First-principles data

Calculations on a (110)-oriented surface of MgC2 (magnesium acetylide) (P4_2/mnm, #136) (11.1 Å thin film) with r2SCAN meta-GGA yield a conduction band minimum below the vacuum level of 3.71 eV.

Calculations on Cs4PtO4 (010) (C2/m, #12) (13.2 Å thin film) with HSE06 hybrid DFT (remark: doubtful) yield a conduction band minimum below the vacuum level of 3.70 eV.

Calculations on Ga2Al2BAs5 (11-20) (R3m, #160) (5.8 Å thin film) with r²SCAN+rVV10 yield a conduction band minimum below the vacuum level of 4.71 eV.

With HSE06 hybrid DFT, we obtain for NaAgC2 (110) (P4/mmm, #123) (10.5 Å thin film) a conduction band minimum below the vacuum level of 3.30 eV.

With HSE06 hybrid DFT, we obtain for RbLi2AcBi2 (11-20) (P-3m1, #164) (7.3 Å thin film) a conduction band minimum below the vacuum level of 2.70 eV.

Calculations on a (110) film of La2Ti2O7 (about 12 Å thick (on the ordered crystal's own axes), with S for the outermost O) with mBEEF yield a conduction band minimum below the vacuum level of 3.45 eV.

With HSE06 hybrid DFT, we obtain for VNbO4 (001) (C2/m, #12) (18.7 Å thin film) a conduction band minimum below the vacuum level of 3.15 eV.

With HSEsol, we obtain for the (110) surface of Fr2ScInCl6 (Fm-3m) (11.6 Å film) a conduction band minimum below the vacuum level of 2.83 eV.

With DFT (PBEsol), we obtain for K2Pt (110) (Fm-3m, #225) (10.6 Å thin film) a conduction band minimum below the vacuum level of 1.95 eV.

Calculations on the (010) surface of Ga3P2As (Cc) (11.7 Å film) with DFT (PBEsol) yield a conduction band minimum below the vacuum level of 4.21 eV.

Calculations on a (110)-oriented surface of GaAsO4 (gallium orthoarsenate) (C222_1, #20) (15.0 Å thin film) with DFT (PBEsol) yield a conduction band minimum below the vacuum level of 5.33 eV.

Calculations on Cd3S2Te (010) (Imm2, #44) (6.4 Å thin film) with r²SCAN+D3(BJ)-ATM+SOC yield a conduction band minimum below the vacuum level of 3.83 eV.